{"formula": "α-AlF3(01-12), five-coordinated site", "case": "reaction Al(NMe2)* + F* + Ga(NMe2)3(g) → Al(NMe2)2* + GaF(NMe2)2(g) at a top Al atom (originally bonded to 5 F), 1.92 nm² cell", "xc": "r2SCAN+rVV10", "remark": "not checked against measurements; a state may be metastable", "reaction energy of the ligand's uptake [eV]": 1.05}
{"formula": "bare a-Al2O3", "case": "reaction Al* + HCOOH(g) → Al(HCOO)* + H* (on O) at a top Al atom (originally bonded to 3 O), 1.11 nm² cell", "xc": "RPBE//r2SCAN+rVV10", "remark": "not checked against measurements; one patch of a glass that a learned potential made", "reaction energy of the ligand's uptake [eV]": -1.78}
{"formula": "Cu(111) with an adatom", "case": "reaction CuCl* + PEt3(g) → CuCl(PEt3)* at the added Cu atom (originally bonded to 3 Cu), 1.37 nm² cell", "xc": "rev-vdW-DF2//r2SCAN+rVV10", "remark": "not checked against measurements", "reaction energy of the ligand's uptake [eV]": -1.91}
{"formula": "ZrF4 (β polymorph), (100) surface", "case": "reaction ZrCl3* + F* + HCl(g) → ZrCl4* + HF(g) at a top Zr atom (originally bonded to 6 F), 1.54 nm² cell", "xc": "RPBE//r2SCAN+rVV10", "remark": "not checked against measurements; a state may be metastable", "reaction energy of the ligand's uptake [eV]": 0.91}
{"formula": "ZnF2(110)", "case": "reaction Zn* + F* + HNMe2(g) → Zn(NMe2)* + HF(g) at a top Zn atom (originally bonded to 5 F), 1.65 nm² cell", "xc": "r2SCAN+rVV10", "remark": "not checked against measurements", "reaction energy of the ligand's uptake [eV]": 0.96}
{"formula": "F-terminated m-HfO2(-111) (18.3 F nm⁻²)", "case": "reaction Hf(CH3COO)* + F* + CH3COOH(g) → Hf(CH3COO)2* + HF(g) at a top Hf atom (originally bonded to already come out onto the surface, 6.3 Å from its site, and has 6 F), in a rebuilt form of the surface, 1.31 nm² cell", "xc": "HSE06-D3(BJ)//r2SCAN+rVV10", "remark": "not checked against measurements; a state may be metastable; crowded by its periodic images; the surface has many rebuilt forms, and lower ones may exist; the surface is metastable, as it has a lower form", "reaction energy of the ligand's uptake [eV]": -0.54}
{"formula": "bare TiO2 anatase (101)", "case": "reaction Ti(Me2amd)2* + H(Me2amd)(g) → Ti(Me2amd)3* + H* (on O) (Me2amd = N,N'-dimethylacetamidinate) at a top Ti atom (originally bonded to 5 O), 1.55 nm² cell", "xc": "ωB97M-V//r2SCAN+rVV10", "remark": "not checked against measurements; a state may be metastable", "reaction energy of the ligand's uptake [eV]": -0.27}
{"formula": "HfF4(100) surface with one added formula unit of HfF4", "case": "reaction Hf* + F* + Sn(acac)2(g) → Hf(acac)* + SnF(acac)(g) at the added Hf atom (originally bonded to 6 F), 1.52 nm² cell", "xc": "ωB97M-V//r2SCAN+rVV10", "remark": "not checked against measurements", "reaction energy of the ligand's uptake [eV]": -1.27}
{"formula": "fluorinated β-Ga2O3(010), with 11.6 F per nm²", "case": "reaction Ga* + F* + Sn(acac)2(g) → Ga(acac)* + SnF(acac)(g) at a top Ga atom (originally bonded to 3 F and 2 O), 1.37 nm² cell", "xc": "ωB97M-V//r2SCAN+rVV10", "remark": "not checked against measurements; the surface is metastable, as it has a lower form", "reaction energy of the ligand's uptake [eV]": -1.27}
{"formula": "GaF3(01-12) with one added GaF3 unit", "case": "reaction GaCl* + F* + HCl(g) → GaCl2* + HF(g) at the added Ga atom (originally bonded to 6 F), 2.01 nm² cell", "xc": "r2SCAN+rVV10", "remark": "not checked against measurements", "reaction energy of the ligand's uptake [eV]": -0.14}
{"formula": "F-terminated m-ZrO2(-111) (18.0 F nm⁻²)", "case": "reaction Zr(acac)* + F* + Sn(acac)2(g) → Zr(acac)2* + SnF(acac)(g) at a top Zr atom (originally bonded to already come out onto the surface, 6.4 Å from its site, and has 6 F), in a rebuilt form of the surface, 1.33 nm² cell", "xc": "r2SCAN+rVV10", "remark": "not checked against measurements; crowded by its periodic images; includes a rearrangement of the surface; the surface has many rebuilt forms, and lower ones may exist; the surface is metastable, as it has a lower form", "reaction energy of the ligand's uptake [eV]": -0.93}
{"formula": "MgCl2(10-14) surface", "case": "reaction Mg* + THF(g) → Mg(THF)* at a top Mg atom (originally bonded to 5 Cl), 1.56 nm² cell", "xc": "ωB97M-V//r2SCAN+rVV10", "remark": "not checked against measurements", "reaction energy of the ligand's uptake [eV]": -1.23}
{"formula": "surface-fluorinated wurtzite ZnO(10-10), θ(F) = 11.9 nm⁻²", "case": "reaction Zn* + F* + Ga(NMe2)3(g) → Zn(NMe2)* + GaF(NMe2)2(g) at a top Zn atom (originally bonded to 4 F and 1 O), 1.34 nm² cell", "xc": "rev-vdW-DF2//r2SCAN+rVV10", "remark": "not checked against measurements; the surface is metastable, as it has a lower form", "reaction energy of the ligand's uptake [eV]": -0.71}
{"formula": "pristine Cu2O(111) surface", "case": "reaction Cu* + CH3COOH(g) → Cu(CH3COO)* + H* (on O) at a top Cu atom (originally bonded to 1 O), 1.24 nm² cell", "xc": "r2SCAN+rVV10", "remark": "not checked against measurements; a state may be metastable; another spin state is close in energy; its electronic state is in doubt", "reaction energy of the ligand's uptake [eV]": -1.46}
{"formula": "NiCl2(10-14) surface with one added formula unit of NiCl2", "case": "reaction Ni* + Cl* + CH4(g) → Ni(CH3)* + HCl(g) at the added Ni atom (originally bonded to 4 Cl), 1.44 nm² cell", "xc": "HSE06-D3(BJ)//r2SCAN+rVV10", "remark": "not checked against measurements; another spin state is close in energy", "reaction energy of the ligand's uptake [eV]": 2.30}
{"formula": "LaF3(0001)", "case": "reaction La* + F* + H(Me2amd)(g) → La(Me2amd)* + HF(g) (Me2amd = N,N'-dimethylacetamidinate) at a top La atom (originally bonded to 9 F), 1.33 nm² cell", "xc": "RPBE//r2SCAN+rVV10", "remark": "not checked against measurements", "reaction energy of the ligand's uptake [eV]": 1.75}